Calculated properties

Calculations on N2 Te1 Zr2 [P-3m1, No. 164] with DFT (r2SCAN) yield a theoretical density of 6.69 g cm⁻³, an energy above the convex hull of competing phases of 5 meV per atom, an E_coh of 6.29 eV atom⁻¹ and an electronic density of states at the Fermi level N(EF) of 0.11 per eV per atom.
With r²SCAN+rVV10, we obtain for CdSnCl6 [R-3] a theoretical density of 3.79 g cm⁻³, an energy above the convex hull of competing phases of 16 meV per atom and an E_coh of 2.84 eV atom⁻¹.
Calculations on ordered Cd0.75Zn0.25Te [P-43m, No. 215] with r²SCAN+rVV10 yield a theoretical density of 5.55 g cm⁻³ and an E_coh of 2.36 eV atom⁻¹.
With DFT (r2SCAN), we obtain for I6 K5 Na1 O18 [P1, No. 1] a theoretical density of 4.02 g cm⁻³, an energy above the convex hull of competing phases of 9 meV per atom and an E_coh of 3.12 eV atom⁻¹.
With r²SCAN+D4, we obtain for F1 N1 Si1 [R-3m, No. 166] a theoretical density of 2.95 g cm⁻³.
With DFT (r2SCAN), we obtain for In1 O6 Sr3 Y1 [R-3c, No. 167] a theoretical density of 5.60 g cm⁻³ and an E_coh of 5.55 eV atom⁻¹.
With DFT (r2SCAN), we obtain for Ni7 Sb2 [C2/m, No. 12] a theoretical density of 9.81 g cm⁻³, an energy above the convex hull of competing phases of 44 meV per atom, an E_coh of 4.25 eV atom⁻¹ and an electronic density of states at the Fermi level N(EF) of 0.68 per eV per atom.
With r²SCAN+rVV10, we obtain for copper aluminum disulfide (CuAlS2) [Pmc21, No. 26] a theoretical density of 3.53 g cm⁻³, an energy above the convex hull of competing phases of 13 meV per atom and an E_coh of 4.46 eV atom⁻¹. Experiment gives CuAlS2 (chalcopyrite, I-42d) a density of 3.47 g/cm³.
Calculations on Th2Ir [P6/mmm] with r²SCAN+rVV10 yield a theoretical density of 12.26 g cm⁻³, an energy above the convex hull of competing phases of 261 meV per atom, an E_coh of 7.30 eV atom⁻¹ and an electronic density of states at the Fermi level N(EF) of 1.20 per eV per atom.
Calculations on Bi1 Cd2 Ga1 O6 [R3, No. 146] with DFT (r2SCAN) yield a theoretical density of 7.79 g cm⁻³, an energy above the convex hull of competing phases of -3 meV per atom and an E_coh of 3.78 eV atom⁻¹.
Calculations on Bi1 Ni2 Y5 [I4/mcm, No. 140] with DFT (r2SCAN) yield a theoretical density of 6.39 g cm⁻³, an E_coh of 4.50 eV atom⁻¹ and an electronic density of states at the Fermi level N(EF) of 0.851 per eV per atom.
Calculations on beta-lead phosphate [R-3m, No. 166] with DFT (r2SCAN) yield a theoretical density of 7.62 g cm⁻³, an energy above the convex hull of competing phases of 15 meV per atom and an E_coh of 4.97 eV atom⁻¹. As measured, Pb3(PO4)2 (low-temperature monoclinic, C2/c) has a density of 7.38 g/cm³ (single crystal, directly measured density).
Calculations on thallium hexachlorostannate (Tl2SnCl6) [Fm-3m, No. 225] with r²SCAN+rVV10 yield a theoretical density of 5.11 g cm⁻³ and an E_coh of 3.09 eV atom⁻¹.
Calculations on Be5 Cu2 Ga2 Ni3 [I4mm, No. 107] with DFT (r2SCAN) yield a theoretical density of 6.56 g cm⁻³, an energy above the convex hull of competing phases of 53 meV per atom, an E_coh of 4.13 eV atom⁻¹ and an electronic density of states at the Fermi level N(EF) of 0.32 per eV per atom.
With DFT (r2SCAN), we obtain for Ba3 Cd1 O20 Pd4 Tb8 [I4, No. 79] a theoretical density of 8.43 g cm⁻³ and an energy above the convex hull of competing phases of 47 meV per atom.
Calculations on Bi2Pt2O7 [Fd-3m] with DFT (r2SCAN) yield a theoretical density of 10.79 g cm⁻³, an energy above the convex hull of competing phases of 11 meV per atom and an E_coh of 4.23 eV atom⁻¹.